r2SCAN+rVV10 gives W2N (ditungsten nitride) [P6_3/mmc] a computed band gap of 0.00 eV.

r2SCAN predicts that YPd7Au4 [P4/mmm] has a volume of 16.5 Å³ per atom.

r2SCAN gives the (021) surface of La2Ni9Al [Cmmm] a surface energy of 1.78 J/m².

PBEsol gives the (012) facet of Ir2Si [Pnma] a work function of 5.13 eV.

r2SCAN gives Cs2CaF4 [I4/mmm] a bulk modulus of 38 GPa.

r2SCAN gives Cd2Si2As3P [C2] a bulk modulus of 72 GPa.

r2SCAN gives Hf5CN4 [R-3m] a shear modulus of 177 GPa and a Young's modulus of 437 GPa.

PBEsol gives the (001) facet of Pt3Sn2Sb4 [Pm] a surface energy of 0.91 J/m².

r2SCAN predicts that Hf2Mn3Si [P6_3/mmc] has a shear modulus of 103 GPa and a Young's modulus of 238 GPa.

r2SCAN gives the (103) surface of Mg2SnGeP4 [I-4] a surface energy of 0.88 J/m².

HSE06 gives K4TeO5 [P4_2/mnm] a net magnetic moment of 0.00 μB per atom.

r2SCAN predicts that Zr4Zn2N [Fd-3m] has an energy of the cheapest swap of two unlike atoms of 1.00 eV.

r2SCAN, against HSE06's band edges predicts that lutetium substituting for titanium (Lu_Ti) in LiNbO3-type zinc metatitanate has a defect's acceptor level, above the valence-band top of 0.47 eV and a defect's deepest level, from the nearer band edge of 0.47 eV.

r2SCAN predicts that Hg3SeS2 [Cc] has a density of 7.59 g/cm³, an energy above competing phases of 25 meV/atom and a cohesive energy of 1.86 eV/atom.

r2SCAN+rVV10 gives LiEu2Al [P4/mmm] a net magnetic moment of 0.00 μB per atom.

r2SCAN gives the (103) surface of MgZnS2 [I-42d] a surface energy of 0.74 J/m².

r2SCAN gives BaCoN [Pnma] a bulk modulus of 54 GPa.

PBEsol predicts that the (10-12) facet of Ti2GaO [P6_3/mmc] has a work function of 3.43 eV.

r2SCAN+U predicts that MgZnFe2Ti2(PO4)6 [R3] has a density of 3.32 g/cm³ and an energy above competing phases of 8 meV/atom.

r2SCAN predicts that TiTcN2 [Pmmn] has a volume of 9.5 Å³ per atom.

r2SCAN gives Pt5Cu6 [P1] a formation energy of -0.13 eV per atom.

r2SCAN+rVV10 predicts that Y(SH)2Cl [P2_1/m] has a density of 2.88 g/cm³, an energy above competing phases of 10 meV/atom and a cohesive energy of 4.10 eV/atom.

RPBE gives the (103) facet of HfTi2N2 [Immm] an adsorption energy of H by RPBE of -0.69 eV, an adsorption energy of OH by RPBE of -1.536 eV and an adsorption energy of H less that of OH by RPBE of 0.84 eV.

r2SCAN predicts that the (110) facet of monoclinic LiErO2 has a surface energy of 1.01 J/m².